Computed values

We ran r²SCAN on an O vacancy with added N near the interface of amorphous HfO2 on amorphous In2O3 (1.0 Å into the amorphous HfO2 from interface 1) (remark: one site in one model; includes a wider rearrangement of the stack; the same calculation in HSE06 missed its lab check) and found that its transition level above valence band of amorphous In2O3 (+4/+2) is 1.01 eV and its transition level above valence band of amorphous In2O3 (+2/-1) is 1.02 eV.